First-principles data

V$_3$RuN (Pm$\bar{3}$m, cubic)
functional: HSE06
remark: without LO-TO splitting
highest Γ-point phonon frequency: 751 cm^-1

Cs$_2$SrPb$_2$Se$_4$ (C2/m, monoclinic)
functional: SevenNet-l3i5 (machine-learned potential)
remark: without LO-TO splitting
highest Γ-point phonon frequency: 173 cm^-1

Ta2Ti2Ir3Rh (Fmmm)
functional: MACE-MPA-0 (machine-learned potential)
remark: without LO-TO splitting
highest Γ-point phonon frequency: 211 cm^-1

CoB (cobalt monoboride) (Pnma, orthorhombic), +4.5% shear deformation between [001] and [010]
functional: MACE-MPA-0 (machine-learned potential)
remark: without LO-TO splitting
highest Γ-point phonon frequency: 682 cm^-1

Ba$_2$LiAuO$_4$ (P4/mmm, tetragonal)
functional: HSE06
remark: without LO-TO splitting
highest Γ-point phonon frequency: 600 cm^-1

NbZn$_2$Al$_3$ (P4/mmm, tetragonal)
functional: PBEsol
remark: without LO-TO splitting
highest Γ-point phonon frequency: 290 cm^-1

Sb2Se2Te (R3m), -1% uniaxial strain along [0001]
functional: rVV10
remark: without LO-TO splitting
highest Γ-point phonon frequency: 177 cm^-1

MgLaCu2Zn2 (P-3m1)
functional: HSE06
remark: without LO-TO splitting
highest Γ-point phonon frequency: 227 cm^-1